Task: estimate the PBE0-D3(BJ)/SMD//B3LYP-D4 with no outer waters result for the complexation equilibrium [Pd(C2O4)(H2O)2](aq) + C2O4²⁻(aq) ⇌ [Pd(C2O4)2]²⁻(aq) + 2 H2O (ligand, in any protonation state: oxalate) (remark: the same calculation in ωB97M-V/SMD missed its lab check; the method's mean absolute error on like measurements is 10.0 log units).
Answer: common logarithm of the equilibrium binding constant at 25 °C 16.5

Task: estimate the ωB97M-V/SMD//B3LYP-D4 with no outer waters result for the aqueous-phase ligand exchange [Y(C2O4)(H2O)7]⁺ + C2O4²⁻ → [Y(C2O4)2(H2O)4]⁻ + 3 H2O (ligand, in any protonation state: oxalate) (remark: this method missed its lab check; the method's mean absolute error on like measurements is 9.3 log units).
Answer: common logarithm of the equilibrium binding constant at 25 °C 15.4 and standard Gibbs free energy of reaction at 25 °C -87.9 kJ mol⁻¹

Task: estimate the ωB97M-V/SMD//B3LYP-D4 with 12 explicit outer waters plus a DLPNO-CCSD(T) correction found without them result for the aqueous equilibrium [Pd(C2H4NO2)(H2O)2]⁺ + C2H4NO2⁻ ⇌ [Pd(C2H4NO2)2] + 2 H2O (ligand, in any protonation state: glycinate) (remark: the same calculation in ωB97M-V/SMD missed its lab check; the method's mean absolute error on like measurements is 2.3 log units).
Answer: common logarithm of the equilibrium binding constant at 25 °C 13.5

Task: estimate the LC-ωPBE-D3(BJ)/SMD//B3LYP-D4 with no outer waters result for the aqueous equilibrium [Mn(C3H4N2)(H2O)5]²⁺ + C3H4N2 ⇌ [Mn(C3H4N2)2(H2O)5]²⁺ (ligand, in any protonation state: pyrazole) (remark: the same calculation in ωB97M-V/SMD missed its lab check; the method's mean absolute error on like measurements is 10.4 log units).
Answer: common logarithm of the equilibrium binding constant at 25 °C -3.2

Task: estimate the ωB97M-V/SMD//B3LYP-D4 with 12 explicit outer waters result for the aqueous-phase conversion of [Mo(H2O)6]³⁺ to [Mo(SO4)(H2O)5]⁺ by uptake of SO4²⁻ and loss of H2O (ligand, in any protonation state: sulfate) (remark: this method missed its lab check; the method's mean absolute error on like measurements is 2.5 log units).
Answer: common logarithm of the equilibrium binding constant at 25 °C 9.3 and standard Gibbs free energy of reaction at 25 °C -53.1 kJ mol⁻¹

Q: What does r2SCAN-D4/SMD//B3LYP-D4 with no outer waters give for the aqueous-phase ligand exchange [Sn(C2H4NO2)(H2O)2]⁺ + C2H4NO2⁻ → [Sn(C2H4NO2)2] + 2 H2O (ligand, in any protonation state: glycinate) (remark: the same calculation in ωB97M-V/SMD missed its lab check; the method's mean absolute error on like measurements is 10.1 log units)?
A: The common logarithm of the equilibrium binding constant at 25 °C is 14.3.

Q: What does ωB97M-V/SMD//B3LYP-D4 with 12 explicit outer waters plus a DLPNO-CCSD(T) correction found without them give for the reaction of [Rh(H2O)6]³⁺ with C2H3O2⁻ in water to give [Rh(C2H3O2)(H2O)5]²⁺ and H2O (ligand, in any protonation state: acetate) (remark: the same calculation in ωB97M-V/SMD missed its lab check; the method's mean absolute error on like measurements is 2.3 log units)?
A: The common logarithm of the equilibrium binding constant at 25 °C is 7.4.

Q: What does r2SCAN-D4/SMD//B3LYP-D4 with no outer waters give for the aqueous equilibrium [Mn(H2O)6]³⁺ + NO3⁻ ⇌ [Mn(HNO3)(OH)(H2O)4]²⁺ + H2O (ligand, in any protonation state: nitrate) (remark: the same calculation in ωB97M-V/SMD missed its lab check; the method's mean absolute error on like measurements is 10.1 log units)?
A: The common logarithm of the equilibrium binding constant at 25 °C is 6.9.

Task: estimate the ωB97M-V/C-PCM//B3LYP-D4 with no outer waters result for the complex formation equilibrium [Ga(H2O)6]³⁺ + C4H13N3 ⇄ [Ga(C4H13N3)(H2O)3]³⁺ + 3 H2O in aqueous medium (ligand, in any protonation state: diethylenetriamine) (remark: the same calculation in ωB97M-V/SMD missed its lab check).
Answer: common logarithm of the equilibrium binding constant at 25 °C 33.7

Q: What does r2SCAN-D4/SMD//B3LYP-D4 with 12 explicit outer waters give for the reaction of [Ce(H2O)8]³⁺ with NCS⁻ in water to give [Ce(NCS)(H2O)7]²⁺ and H2O (ligand, in any protonation state: thiocyanate) (remark: the same calculation in ωB97M-V/SMD missed its lab check; the method's mean absolute error on like measurements is 2.9 log units; Ce's f orbital was held fixed, which can move it by several kJ/mol)?
A: The common logarithm of the equilibrium binding constant at 25 °C is 1.5.

Q: What does LC-ωPBE-D3(BJ)/SMD//B3LYP-D4 with no outer waters give for [Ni(H2PO4)2(H2O)4](aq) + H2PO4⁻(aq) ⇌ [Ni(H2PO4)3(H2O)3]⁻(aq) + H2O (ligand, in any protonation state: phosphate) (remark: the same calculation in ωB97M-V/SMD missed its lab check; the method's mean absolute error on like measurements is 10.4 log units)?
A: The common logarithm of the equilibrium binding constant at 25 °C is 3.6.

Q: What does LC-ωPBE-D3(BJ)/SMD//B3LYP-D4 with no outer waters give for the complex formation equilibrium C2H3N3 + [Cd(C2H3N3)(H2O)5]²⁺ ⇌ [Cd(C2H3N3)2(H2O)4]²⁺ + H2O in aqueous medium (ligand, in any protonation state: 1,2,4-triazole) (remark: the same calculation in ωB97M-V/SMD missed its lab check; the method's mean absolute error on like measurements is 10.4 log units)?
A: The common logarithm of the equilibrium binding constant at 25 °C is 0.9.

Task: estimate the LC-ωPBE-D3(BJ)/SMD//B3LYP-D4 with no outer waters result for the aqueous-phase ligand exchange [Ce(C6H4O2)(H2O)7]⁺ + C6H4O2²⁻ → [Ce(C6H4O2)2(H2O)4]⁻ + 3 H2O (ligand, in any protonation state: catecholate) (remark: the same calculation in ωB97M-V/SMD missed its lab check; the method's mean absolute error on like measurements is 10.4 log units).
Answer: common logarithm of the equilibrium binding constant at 25 °C 18.5

Q: What does LC-ωPBE-D3(BJ)/SMD//B3LYP-D4 with no outer waters give for the aqueous equilibrium [Bi(SO4)(H2O)6]⁺ + SO4²⁻ ⇌ [Bi(SO4)2(H2O)6]⁻ (ligand, in any protonation state: sulfate) (remark: the same calculation in ωB97M-V/SMD missed its lab check; the method's mean absolute error on like measurements is 10.4 log units)?
A: The common logarithm of the equilibrium binding constant at 25 °C is 8.9.

Task: estimate the LC-ωPBE-D3(BJ)/SMD//B3LYP-D4 with no outer waters result for the complex formation step CH4N2O + [Ce(H2O)8]³⁺ ⇌ [Ce(CH4N2O)(H2O)7]³⁺ + H2O in aqueous medium (ligand, in any protonation state: urea) (remark: the same calculation in ωB97M-V/SMD missed its lab check; the method's mean absolute error on like measurements is 10.4 log units).
Answer: common logarithm of the equilibrium binding constant at 25 °C 0.9

Task: estimate the DLPNO-CCSD(T)/CBS//B3LYP-D4 plus ωB97M-V/SMD solvation with no outer waters result for the aqueous equilibrium [Pb(C2O4)(H2O)2] + C2O4²⁻ ⇌ [Pb(C2O4)2]²⁻ + 2 H2O (ligand, in any protonation state: oxalate) (remark: the same calculation in ωB97M-V/SMD missed its lab check; the method's mean absolute error on like measurements is 9.5 log units).
Answer: common logarithm of the equilibrium binding constant at 25 °C 8.8

Task: estimate the LC-ωPBE-D3(BJ)/SMD//B3LYP-D4 with no outer waters result for the aqueous equilibrium [Ga(C2H8N2)2(H2O)2]³⁺ + C2H8N2 ⇌ [Ga(C2H8N2)3]³⁺ + 2 H2O (ligand, in any protonation state: ethylenediamine) (remark: the same calculation in ωB97M-V/SMD missed its lab check; the method's mean absolute error on like measurements is 10.4 log units).
Answer: common logarithm of the equilibrium binding constant at 25 °C 17.0

Task: estimate the PBE0-D3(BJ)/SMD//B3LYP-D4 with 12 explicit outer waters result for the aqueous equilibrium [Hg(SO4)(H2O)5] + SO4²⁻ ⇌ [Hg(SO4)2(H2O)4]²⁻ + H2O (ligand, in any protonation state: sulfate) (remark: the same calculation in ωB97M-V/SMD missed its lab check; the method's mean absolute error on like measurements is 3.3 log units).
Answer: common logarithm of the equilibrium binding constant at 25 °C 1.6

Task: estimate the PBE0-D3(BJ)/SMD//B3LYP-D4 with no outer waters result for the aqueous equilibrium [Bi(C2H3N3)(H2O)7]³⁺ + C2H3N3 ⇌ [Bi(C2H3N3)2(H2O)6]³⁺ + H2O (ligand, in any protonation state: 1,2,4-triazole) (remark: the same calculation in ωB97M-V/SMD missed its lab check; the method's mean absolute error on like measurements is 10.0 log units).
Answer: common logarithm of the equilibrium binding constant at 25 °C 0.5

Task: estimate the PBE0-D3(BJ)/SMD//B3LYP-D4 with no outer waters result for the aqueous equilibrium [Ga(NO3)2(H2O)4]⁺ + NO3⁻ ⇌ [Ga(NO3)3(H2O)3] + H2O (ligand, in any protonation state: nitrate) (remark: the same calculation in ωB97M-V/SMD missed its lab check; the method's mean absolute error on like measurements is 10.0 log units).
Answer: common logarithm of the equilibrium binding constant at 25 °C 1.2

Task: estimate the ωB97M-V/SMD//B3LYP-D4 with no outer waters result for the aqueous-phase process [Cr(SO4)(H2O)5]⁺ + SO4²⁻ → [Cr(SO4)2(H2O)4]⁻ + H2O (ligand, in any protonation state: sulfate) (remark: this method missed its lab check; the method's mean absolute error on like measurements is 9.3 log units).
Answer: common logarithm of the equilibrium binding constant at 25 °C 14.2 and standard Gibbs free energy of reaction at 25 °C -81.2 kJ mol⁻¹